Calculated properties

With DFT (PBEsol), we obtain for InGaPAs (R3m) a mean atomic volume of 24 Å³ per atom. With DFT (r2SCAN), we obtain for KSrCoO3 (Cmce) a net magnetization of 0.0 μB per atom. Calculations on marcasite-type As$_{2}$Ru (+0.75% [010] uniaxial strain) with DFT (PBEsol) yield a lowest q = 0 optical phonon frequency ν$_{opt}$ (minus sign if imaginary) of 128.8 cm-1. Calculations on γ′-CFe$_{4}$ (+2.4% [110] uniaxial strain) with DFT-LDA yield a N(E) within ~0.2 eV of E$_{F}$ of 1.078 states/eV per atom, a spin polarization around the Fermi energy of -63.61 % and a maximum atom-resolved spin moment of 2.892 Bohr magnetons. Calculations on FK (Fm$\bar{3}$m) with DFT (PBE) yield a calculated minimum vertical band gap of 5.944 eV. Experiment gives it a band gap of 11.0 eV. Calculations on ordered Au$_{2}$PbP$_{1.5}$Sb$_{0.5}$ (Cm) (-2% [100] uniaxial strain) with PET-MAD-S 1.6 (machine-learned potential) yield a mean atomic volume of 23 Å³ per atom. Calculations on Ca$_{3}$GeS (Imma) (-3% [010] uniaxial strain) with DFT (r2SCAN) yield a longest Ca bond length in the first coordination shell of 2.911 Å and an average lateral strain of 0.627 %. Calculations on ordered GaP$_{0.5}$As$_{0.5}$ (P3m1) with r2SCAN+rVV10 yield a mean atomic volume of 21 Å³ per atom. Calculations on an isolated sheet of BiScSe$_{2}$Te with DFT-LDA (remark: doubtful) yield an E$_{vac}$ − E$_{VBM}$ of 6.4 eV. With DFT-LDA, we obtain for CdPb$_{2}$SeTe$_{2}$ (P3m1) (pressure: 3 GPa) a C$_{44}$ of 38.56 GPa, a Poisson's ratio (Hill) of 0.339, a longitudinal wave velocity of the polycrystalline aggregate of 3.429 km/s, a polycrystalline shear wave velocity of 1.691 km/s and an elastic Debye temperature θ$_{D}$ of 187.6 K. Calculations on CuGaO$_{2}$ (P3m1) (pressure: 2 GPa) with DFT (PBE) (remark: doubtful: the average over energy may be far from the value at the Fermi level itself, and can even change the other way) yield a N(E) within ~0.2 eV of E$_{F}$ of 0.414 states/eV per atom. Calculations on Al$_{4}$LuO$_{8}$Sc (C2/m) (keeping the LuScFe$_{4}$O$_{8}$ lattice) with HSEsol yield a calculated energy gap of 0.0 eV. With DFT (PBE), we obtain for Bi$_{2}$O$_{2}$Se (I4/mmm) (shear strain of +3% between the [100] and [001] directions) a mean nearest-neighbour distance of 2.506 Å, a d$_{min}$(Se–first shell) of 3.254 Å and a longest Se bond length in the first coordination shell of 3.925 Å. Calculations on Al6N5P (P3m1) with AM05 yield a N(E) within ~0.4 eV of E$_{F}$ of 0.089 states/eV per atom. With DFT (PBE), we obtain for As$_{3}$ClI$_{2}$Sn$_{6}$ (C2/m) (pressure: 0.5 GPa) a longest As bond length in the first coordination shell of 2.957 Å and a change in cell volume of -1.338 %. With DFT (PBEsol), we obtain for O$_{9}$SnSr$_{3}$Ti$_{2}$ (P4/mmm) (remark: doubtful) a harmonic mean of the directional hole effective masses of 1.111 m_e. Calculations on face-centered cubic Pt with DFT (PBEsol) yield a N(E) within ~0.2 eV of E$_{F}$ of 1.778 states/eV per atom, a ⟨v$_{F}$⟩ of 4.310 10⁵ m/s, a shear modulus (VRH average) of 67.68 GPa, a Hill Young's modulus E$_{H}$ of 188.4 GPa, a C$_{11}$ of 360.5 GPa and a C$_{12}$ of 255.5 GPa. In experiments on it, the shear modulus is 60.8 GPa (fcc (A1)), the Young's modulus is 170 GPa (polycrystal, wire), the C11 is 346.7 GPa (fcc, 298 K) and the C12 is 251 GPa (fcc). With DFT (PBEsol), we obtain for As$_{2}$GaPZn$_{3}$ (P$\bar{6}$m2) a mean atomic volume of 20 Å³ per atom. Calculations on NaSe$_{2}$V (R$\bar{3}$m) with MACE-MPA-0 (machine-learned potential) yield an E$_{f}$ of -0.9 eV/atom. Calculations on CaF$_{4}$Mg (Cmmm) with SevenNet-l3i5 (machine-learned potential) yield a lowest q = 0 optical phonon frequency ν$_{opt}$ (minus sign if imaginary) of 63.29 cm-1. Calculations on AlBa$_{2}$O$_{6}$Ta (Fm$\bar{3}$m) with vdW-DF-C09 yield an electron effective mass of 0.83 m_e. With DFT (r2SCAN), we obtain for MgNi2O4 (I41/amd) a net magnetization of 0.3 μB per atom. Calculations on N$_{6}$Nb$_{2}$WZr$_{3}$ (Cmmm) with PET-OMat-S (machine-learned potential) yield a lowest q = 0 optical phonon frequency ν$_{opt}$ (minus sign if imaginary) of -188.6 cm-1. With GLLB-SC, we obtain for AsB$_{3}$BiSb (P3m1) a calculated minimum vertical band gap of 0.620 eV. Calculations on NaO$_{4}$Re (I4$_{1}$/amd) with vdW-DF yield a C$_{44}$ of 10.53 GPa. With PET-OMat-S (machine-learned potential), we obtain for ordered In$_{0.75}$Ga$_{0.25}$Sb$_{0.25}$As$_{0.75}$ (R3m) an E$_{f}$ of -0.2 eV/atom. Calculations on Bi$_{2}$F$_{2}$SbTa (P$\bar{6}$m2) with PBE+D3(BJ) yield an E$_{f}$ of -0.7 eV/atom. With rigid-ion Morse (force field), we obtain for ordered Ba$_{0.5}$Ca$_{0.5}$TiO$_{3}$ (Pmm2) (remark: doubtful: it relaxed to a cell whose proportions differ from the given one's by over 8%) a mean atomic volume of 12 Å³ per atom. With DFT (PBE), we obtain for Sc2GaN3 (Immm) (at 10 GPa) a lattice constant a of 3.099 Å, a cell parameter along the b axis of 4.439 Å, a lattice parameter c of 9.185 Å, a ρ of 5.301 g cm⁻³, a mean nearest-neighbour distance of 2.161 Å and a d$_{min}$(Ga–first shell) of 2.149 Å. Calculations on CaO$_{6}$SnSrTi (I$\bar{4}$) (-1% (100) biaxial strain) with DFT (PBE) yield an energy relative to the unstrained structure of 2.658 meV/atom and a mean in-plane stress σ$_{∥}$ (positive = tensile) of -3.241 GPa. With DFT (PBEsol), we obtain for O$_{6}$PbSc$_{2}$Zr (R32) a harmonic mean of the directional hole effective masses of 2.958 m_e. With DFT (r2SCAN), we obtain for Cd3ZnSe4 (Pm) (+1.6% uniaxial strain along [100]) a mean atomic volume of 27 Å³ per atom.